DFT results

Formula; System; Functional; Remark; Result
yttrium and chlorine co-doped monoclinic Hf0.5Zr0.5O2 (P21/c) with cation-site and anion-site dopant fractions of 6.25% and 3.12% respectively; zero pressure, one Hf15Zr15Y2O62Cl2 SQS; r2SCAN+rVV10; not checked against measurements; calculated band gap (counting any defect levels) 4.2 eV
Mg-doped wurtzite ZnS with Mg on 4.17% of cation sites; 0 GPa, one Zn46Mg2S48 quasirandom supercell, lowest of the unconstrained ferroelectric switching paths found, 48 formula units; HSE06 on r2SCAN+rVV10 geometries; -; calculated band gap (at the transition state) 3.5 eV
zb-AlN:Li,P with Li on 12.5% and P on 12.5% of cation sites; zero pressure, one Al36Li6P6N48 SQS; HSE06 on r2SCAN+rVV10 geometries; this method missed its lab check; calculated band gap (counting any defect levels) 2.4 eV